When ZrTiSi2O8 (No. 1) is calculated with DFT-HSE06, the calculated band gap is 6.02 eV. When IrPtSi2 (No. 11) is calculated with r2SCAN+SOC, the calculated band gap is 0.00 eV.